Computed values

Task: estimate the PBEsol result for scheelite-type scandium orthovanadate.
Answer: heat of formation -2.93 eV per atom

Q: What does PET-OMAD-S (machine-learned potential) give for MgHg3S2Te2 in Amm2?
A: The heat of formation is -0.36 eV per atom.

Q: What does HSE06 give for MgSnO3 in Pnma?
A: The heat of formation is -2.06 eV per atom.

Q: What does r²SCAN give for ZrPd2Si2 in I4/mmm (remark: doubtful: it includes the strain energy of another functional's geometry)?
A: The heat of formation is -0.82 eV per atom.

Task: estimate the r²SCAN result for ordered CsK0.5Na1.5H2F in C2, monoclinic.
Answer: heat of formation -1.12 eV per atom

Q: What does TM give for AuGa5Te8 in P-42m, tetragonal (remark: doubtful: it includes the strain energy of another functional's geometry)?
A: The heat of formation is -0.24 eV per atom.

Q: What does PBEsol give for Ca3Zn2P4 in C2/m, monoclinic?
A: The heat of formation is -0.89 eV per atom.

Q: What does SCAN+rVV10 give for Sn3CSi in R3m, rhombohedral (remark: doubtful: it includes the strain energy of another functional's geometry)?
A: The heat of formation is 0.60 eV per atom.

Task: estimate the HSE06 result for Ga4BSb5 in R3m.
Answer: heat of formation -0.03 eV per atom

Q: What does rVV10 give for BiS2 (bismuth disulfide) in P-1, triclinic?
A: The heat of formation is -0.39 eV per atom.

Task: estimate the HSE06 result for ordered RbLiTe0.75Se0.25 in I4mm, tetragonal.
Answer: heat of formation -1.21 eV per atom

Task: estimate the LDA result for Ta2MoCu6Al3 in Cmmm, orthorhombic (remark: doubtful: it includes the strain energy of another functional's geometry).
Answer: heat of formation -0.10 eV per atom

Task: estimate the vdW-DF3-opt2 result for CsVN2 in Fd-3m, cubic.
Answer: heat of formation -1.00 eV per atom

Task: estimate the rSCAN result for Cs2AgRhCl6 in Fm-3m, cubic (remark: doubtful: it includes the strain energy of another functional's geometry).
Answer: heat of formation -1.41 eV per atom

Task: estimate the RPA@r²SCAN result for Cu3Ni in Pmm2, orthorhombic.
Answer: heat of formation 0.02 eV per atom

Q: What does WC give for NaCa2SbO in P4/mmm, tetragonal?
A: The heat of formation is -1.77 eV per atom.